With r²SCAN+D3(BJ), we obtain for a neutral vacant Cs site in CsKZnSn (space group Amm2) (supercell size: 32 atoms, reference: pure elements) a ΔEf of 1.4 eV. Calculations on a neutral vacant Zr site (site 3 of 3) in HfZr2N3 (space group P-6m2) (supercell size: 48 atoms, reference: pure elements) with PET-OMAD-S (machine-learned potential) yield a ΔEf of 4.8 eV. With MACE-MPA-0 (machine-learned potential), we obtain for a neutral vacant Ag site (next to 9 Ag and 3 Se) in Ag5Se (space group P-62m) (36-atom cell, Ag-rich growth conditions) a ΔEf of 0.1 eV. With SG4, we obtain for a neutral vacant Hf site in HfZr2SnSe8 (space group P-3m1) (supercell size: 48 atoms, reference: pure elements) (remark: doubtful: it includes the strain energy of another functional's geometry) a ΔEf of 6.0 eV. With DFT (PBEsol), we obtain for a neutral vacant Ir site (8-fold site) in La3Ir3Ga2 (space group P21/m) (supercell size: 32 atoms, reference: pure elements) a ΔEf of 1.2 eV. Calculations on a neutral vacant Se site (site 2 of 2) in Ge8SSe2Te5 (space group P1) (supercell size: 48 atoms, reference: pure elements) with DFT (r2SCAN) (remark: doubtful: it includes the strain energy of another functional's geometry) yield a ΔEf of 2.3 eV. Calculations on a neutral H interstitial in LaScGa2 (space group Fm-3m) (supercell size: 32 atoms, reference: pure elements) with DFT (r2SCAN) (remark: doubtful) yield a ΔEf of 0.1 eV. With DFT (PBEsol), we obtain for a neutral Rh interstitial in LaRhAl11 (space group P-1) (26-atom cell, from the pure elements) a ΔEf of -0.6 eV. With SevenNet-l3i5 (machine-learned potential), we obtain for a neutral vacant Mg site (site 2 of 2) in Mg2AgInS4 (space group Cm) (supercell size: 32 atoms, reference: pure elements) a ΔEf of 4.3 eV. With hybrid DFT (HSE06), we obtain for a neutral vacant Mg site in MgIn2HfO6 (space group R3) (supercell size: 40 atoms, reference: pure elements) (remark: doubtful: it includes the strain energy of another functional's geometry) a ΔEf of 10.2 eV. With DFT (PBEsol), we obtain for a neutral Pd vacancy (site 2 of 4) in Y2ZrPd9 (space group P4/mmm) (24-atom cell, from the pure elements) a ΔEf of 1.6 eV. Calculations on a neutral vacant Ge site (site 3 of 4) in Ge2Si3 (space group Cm) (30-atom cell, Ge-rich growth conditions) with DFT (PBEsol) (remark: doubtful: it relaxed to a cell whose proportions differ from the given one's by over 8%) yield a ΔEf of 3.3 eV. With DFT (PBEsol), we obtain for a neutral vacant N site (site 1 of 3) in GaAlBN3 (space group Cmc21) (supercell size: 24 atoms, reference: pure elements) a ΔEf of 4.6 eV. With BEEF-vdW, we obtain for a neutral Lu vacancy (site 2 of 2) in Lu2TaNbO8 (space group P2) (24-atom cell, from the pure elements) (remark: doubtful: it includes the strain energy of another functional's geometry) a ΔEf of 14.0 eV. Calculations on the neutral Si self-interstitial in LaRhPdSi2 (space group I-4m2) (supercell size: 25 atoms, reference: pure elements) with TM (remark: doubtful: it includes the strain energy of another functional's geometry) yield a ΔEf of 2.1 eV. Calculations on the neutral Fr self-interstitial in Fr2PtTe2 (space group Immm) (supercell size: 35 atoms, reference: pure elements) with DFT (LDA) (remark: doubtful: it includes the strain energy of another functional's geometry) yield a ΔEf of 0.9 eV. With r²SCAN+D3(BJ)-ATM+SOC, we obtain for a neutral vacant S site (site 3 of 5) in a sheet of Pt3TeS5 (supercell size: 27 atoms, reference: pure elements) (remark: doubtful: it includes the strain energy of another functional's geometry) a ΔEf of 2.2 eV. With r²SCAN+D3(BJ)+SOC, we obtain for a neutral H interstitial in Cd5ZnS5Te (space group Cm) (supercell size: 36 atoms, reference: pure elements) (remark: doubtful: it includes the strain energy of another functional's geometry) a ΔEf of 1.9 eV. With PET-OMAD-S (machine-learned potential), we obtain for a neutral vacant N site (next to 6 Ta) in Ta2WCN2 (space group P3m1) (supercell size: 24 atoms, reference: pure elements) a ΔEf of 4.0 eV. Calculations on the neutral O self-interstitial in alpha-UH2O4 (supercell size: 56 atoms, reference: pure elements) with DFT (r2SCAN) yield a ΔEf of 1.4 eV. Calculations on a neutral Ti-on-Ta antisite defect (site 1 of 2) in Ta2TiSi3C6 (space group P3m1) (supercell size: 36 atoms, reference: pure elements) with DFT (r2SCAN) yield a ΔEf of -0.7 eV. Calculations on a neutral O interstitial in TaCo2B4 (space group Immm) (supercell size: 35 atoms, reference: pure elements) with DFT (r2SCAN) yield a ΔEf of 3.5 eV. With MACE-MPA-0 (machine-learned potential), we obtain for a neutral H interstitial in Gd5Sb3 (space group P63/mcm) (32-atom cell, Gd-rich) a ΔEf of -0.9 eV. Calculations on a neutral vacant Cu site in CsNa2CuS2 (space group I4mm) (supercell size: 30 atoms, reference: pure elements) with DFT (PBEsol) yield a ΔEf of 1.2 eV.